DFT results

hexagonal ordered W₀.₇₅Mo₀.₂₅S₂ [P6̄m2] | PBE (remark: doubtful: it includes the strain energy of another functional's geometry) | energy of formation -0.86 eV/atom